Computed values

[GGA-PBE] Si4GeC2Sn (Cm): mean bond length at the C site for 4-fold coordination = 2.131 Å
[GGA-PBEsol] B12Ge2C (Cm): mean bond length at the C site for 4-fold coordination = 1.848 Å, mean bond length at the Ge site for 4-fold coordination = 2.123 Å
[GGA-PBEsol] SnSi5C6 (Pm): mean bond length at the C site for 4-fold coordination = 1.939 Å
[r²SCAN] Si3C (Imm2): mean bond length at the C site for 4-fold coordination = 1.948 Å